{"compound": "Rh2PdAl3", "space_group": "P4/mmm", "method": "WC", "mean density of states in a window of roughly ±0.4 eV centred on EF [states/eV per atom]": 0.328}